* trimolybdenum silicide (Pm-3n), V_Mo–Br complex: PBEsol on rescaled r2SCAN geometries (remark: not checked against measurements; the small cell strains the interstitial, raising its energy) log₁₀(N_vac/N_host) for a trapped Br fraction of 0.5 at T = 100 °C -101.0, log₁₀(N_vac/N_host) for a trapped Br fraction of 0.5 at T = 400 °C -56.3, log₁₀(N_vac/N_host) for a trapped Br fraction of 0.5 at T = 800 °C -35.7